Calculated properties

MACE-MPA-0 (machine-learned potential) predicts that ScGa2AlO6 (No. 146) ([11-20]–[1-100] shear strain: +2.4%) has an energy relative to the unstrained cell of 1.708 meV/atom and a shear stress of 2.256 GPa. rev-vdW-DF2 predicts that skutterudite LaRu4P12 (uniaxial [001] strain of +1%) has a density of states within about 0.4 eV of the Fermi level of 0.211 states/eV per atom. MACE-MPA-0 (machine-learned potential) gives Mg2Zn3O5 (No. 44) a shear modulus (Hill average) of 43.34 GPa and a Young's modulus (Hill average) of 116.3 GPa. PBE+U predicts that Ba2SrMn2O7 (No. 139) has a formation energy of -2.55 eV/atom.